DFT results

MoSi2 (101) grown on tetragonal PbTiO3 (100); r²SCAN+rVV10; closest atomic contact across the interface 1.71 angstrom; interface dipole (ID) 1.38 eV
amorphous HfO2/Al3Be interface; r²SCAN with HSE06 band edges (remark: a learned potential made the glass; doubtful); p-type barrier height 4.477 eV
amorphous Er0.6Al0.4O1.5 on 4H-SiC; r²SCAN with hybrid band edges (remark: a learned potential made the glass; 4f levels left out); valence-band offset ΔE_v (barrier for holes from 4H-SiC into Er0.6Al0.4O1.5) 2.651 eV
Ho2O3 (110) grown on SrF2 (110); r²SCAN+rVV10; work of separation 1.05 J m⁻²; closest atomic contact across the interface 2.24 angstrom; interface dipole (ID) 0.41 eV
F-43m CuI(110) on F-43m CdS(110); r²SCAN+rVV10 (remark: not checked against measurements); valence-band edge of CuI above that of CdS 1.62 eV; conduction-band edge of CuI above that of CdS 1.64 eV
GaN–amorphous Si0.8Hf0.2O1.22N0.52 interface; r²SCAN (remark: a learned potential made the glass); insulator mass density ρ 3.700 g/cc; gate dielectric optical permittivity ε_opt 2.943
Pmc21 ScAlN2(110) on P63/mmc Ru(10-11); r²SCAN+rVV10 (remark: an idealized interface; this method failed its lab check); inverse areal capacitance of the interface with ions held fixed -1.6 m²/F; clamped-ion equivalent oxide thickness change ΔEOT -0.5 angstrom
4H-SiC–amorphous Ta0.7Ga0.3O2.2 interface; r²SCAN (remark: a learned potential made the glass); insulator mass density ρ 6.275 g/cc; gate dielectric optical permittivity ε_opt 3.552
Zr3Te (110) grown on MnSe (100); r²SCAN+rVV10 (remark: this method failed a lab check: work of separation); work of separation 2.24 J m⁻²
SiO2 (101) [P41212] (distorted by relaxation) grown on Ti (0001); r²SCAN+rVV10 (remark: this method missed its lab check); out-of-plane high-frequency dielectric constant of the film 2.26
Pt (001)/SrMoO4 (112) (scheelite type) stack; r²SCAN+rVV10; film–substrate separation 1.32 angstrom
In0.6875Al0.3125As0.9375P0.0625/In0.25Al0.5625Ga0.1875As heterostructure, (001) orientation, at the in-plane lattice constant of InP; HSE06+SOC; conduction-band edge of In0.25Al0.5625Ga0.1875As above that of In0.6875Al0.3125As0.9375P0.0625 0.345 eV; valence-band edge of In0.6875Al0.3125As0.9375P0.0625 above that of In0.25Al0.5625Ga0.1875As 0.077 eV; computed energy gap of In0.6875Al0.3125As0.9375P0.0625 1.065 eV; computed energy gap of In0.25Al0.5625Ga0.1875As 1.487 eV
amorphous Al2O3/Ag interface; r²SCAN (remark: a learned potential made the glass); metal work function after separation from the dielectric 4.035 eV; rigid work of separation 0.517 J m⁻²
ZnSe (110)/InGaP2 (100) [zincblende (110)] interface, coincidence cell 3; HSE06 (remark: this method missed its lab check); valence-band edge of ZnSe above that of InGaP2 -0.64 eV; conduction-band edge of ZnSe above that of InGaP2 -0.09 eV
Pnma Cr3C2(001) on P21/c La2Si2O7(001); r²SCAN+rVV10 (remark: this method failed a lab check: work of separation); work of separation 1.77 J m⁻²
Gd/Si (001) contact; r²SCAN with HSE06 band edges (remark: 4f levels left out); n-type barrier height 0.09 eV; p-type barrier height 1.03 eV; vs observed: Gd on Si: Schottky barrier for electrons = 0.37 eV (n-type; contact is a silicide of the listed metal)
LaTe (100) on top of Rb3AuO (110); r²SCAN+rVV10 with HSE06 band edges (remark: this method failed a lab check: a barrier's change between two metals on one substrate); n-type barrier height -0.11 eV; p-type barrier height 1.08 eV
P6/mmm ThIr5(11-21) on Fmmm Cs2P3(001); r²SCAN+rVV10 (remark: this method failed a lab check: work of separation); work of separation 1.09 J m⁻²
Cr3C2 (100) grown on MoSe2 (0001); r²SCAN+rVV10 (remark: this method failed a lab check: work of separation); work of separation 1.43 J m⁻²
1L BiOBr supported on Tl (0001); r²SCAN+rVV10 with HSE06 band edges (remark: this method failed a lab check: a barrier's change between two contacts, against spectra); p-type barrier height 3.636 eV
amorphous HfO2/crystalline Ni3Al interface; r²SCAN (remark: a learned potential made the glass; this method failed its lab check); effective metal work function 4.402 eV
monoclinic Al2O3 (100) grown on TiAl (001); r²SCAN+rVV10 (remark: carriers leaked into the film; an idealized interface; this method failed its lab check); inverse areal capacitance of the interface with ions held fixed -0.7 m²/F; clamped-ion equivalent oxide thickness change ΔEOT -0.2 angstrom
Ca0.5Pb0.5Zr0.25Hf0.75O3/SrZrO3 on SrZrO3(001); a dielectric-dependent hybrid+SOC (remark: this method failed a lab check: barrier for electrons); conduction-band edge of SrZrO3 above that of Ca0.5Pb0.5Zr0.25Hf0.75O3 0.127 eV
P21/m V2O5(001) on F-43m InSb(110); r²SCAN+rVV10; work of separation 0.73 J m⁻²; closest atomic contact across the interface 2.07 angstrom; interface dipole (ID) 2.59 eV
PrMg (110) on top of NaI (110); r²SCAN+rVV10 with HSE06 band edges (remark: this method failed a lab check: a barrier's change between two metals on one substrate; 4f levels left out); n-type barrier height 0.99 eV; p-type barrier height 3.48 eV
NbSb2 (001) grown on tetragonal PbTiO3 (100); r²SCAN+rVV10; closest atomic contact across the interface 2.06 angstrom; interface dipole (ID) 0.24 eV
CuTe (001) grown on MoO3 (100); r²SCAN+rVV10; closest atomic contact across the interface 3.04 angstrom; interface dipole (ID) -2.13 eV
CuCl (110) grown on B6P (10-11); r²SCAN+rVV10; closest atomic contact across the interface 1.86 angstrom; interface dipole (ID) -1.12 eV
hexagonal Co (0001) on top of CsICl2 (12-32); r²SCAN+rVV10 with HSE06 band edges (remark: this method failed a lab check: a barrier's change between two metals on one substrate); n-type barrier height 0.85 eV; p-type barrier height 2.35 eV
Li as an interstitial at the interface of Si0.5Ge0.5 on Ge(001), 1.55×10¹⁴ per cm²; r²SCAN (remark: the alloy is an ordered stand-in); energy of an interstitial in Ge away from the interface, relative to the main interface site 0.07 eV; ΔE (main interface site → interfacial interstitial site) 0.00 eV; relative energy of an interstitial in the bulk of Si0.5Ge0.5 (main interface site as zero) -0.11 eV
Sb(0001) on Ga2O3(100) (β-gallia structure); r²SCAN+rVV10 (remark: this method failed a lab check: a work of adhesion's change between two substrates); work of separation 0.32 J m⁻²; interfacial work of adhesion (bounded above by 2γ of the metal) 0.32 J m⁻²; contact angle (CA) 86 °
Sb (0001)/HfSi (111) (FeB type) stack; r²SCAN+rVV10; work of separation 0.95 J m⁻²; interfacial work of adhesion (bounded above by 2γ of the metal) 0.60 J m⁻²; contact angle (CA) 0 °; film–substrate separation 1.81 angstrom